DFT results

r2SCAN+D3(BJ) predicts that an As(S) center (site 2 of 4) in monoclinic Zr2TiSnS8 (space group P2/m) (sublattice concentration 1/16) has a substitution energy of 3.0 eV. r2SCAN meta-GGA predicts that a (0001)-oriented trigonal Sr3As2 surface (space group P-3m1) (13.5 Å thick) has an electron affinity of 1.5 eV. DFT (PBEsol) gives the (100) surface of CaFeIrP2 (space group I-4m2) (7.8 Å film) (remark: doubtful: the cells may differ in a second way, such as a distortion that only some of them made, so their differences needn't come from the stated change) a work function Φ of 4.2 eV. r2SCAN meta-GGA gives a neutral V(Pd) center in rhombohedral Sc3Pd2 (space group R-3) (supercell size: 30 atoms, chemical potential limit: Sc-rich) a defect formation energy of 0.5 eV. r2SCAN meta-GGA predicts that the (100) surface of W7Mo5 (space group C2/m) (13.3 Å film) has a surface energy γ of 3.3 J/m^2. DFT (PBEsol) gives orthorhombic Ca12Sn2SiGeO4 (space group Pmm2) an energy of mixing ΔE_mix (reference states: Ca6SnGeO2 and Ca6SnSiO2, both in space group Pmma) of -0.001 meV per atom. vdW-DF-C09 gives a neutral V(H) center (site 1 of 2) in monoclinic CaP2O4H4 (space group C2/c) (66-atom host supercell, chemical potentials taken from the elemental phases) (remark: doubtful: it includes the strain energy of another functional's geometry) a defect formation energy of 1.6 eV. r2SCAN meta-GGA gives orthorhombic CaZn2GaAl (space group Imm2) an average DOS within approximately ±0.2 eV of the Fermi level of 0.338 states/eV per atom.